Simulation summary

Crystal, Space group, Case, Theory, Remark, Result
Ga3NAs2, Imm2, "(1 0 0)-oriented surface, t_film = 7.6 Å", DFT (r2SCAN), -, calculated direct band gap 1.481 eV
NbSiC2, P3m1, "molybdenum substituting for niobium (site 2 of 2), on 1 of 8 sublattice sites", PET-OMat-S (machine-learned potential), -, ΔE_sub 0.54 eV
SrCu2Sb2, P4/nmm, "(1 0 0)-oriented surface, t_film = 4.6 Å", DFT (r2SCAN), doubtful: it includes the strain energy of another functional's geometry, surface formation energy 0.60 J m⁻²
NbSnS4, P3m1, -, DFT (LDA), -, D(E) averaged from about 0.4 eV below to about 0.4 eV above EF 0.333 states/eV per atom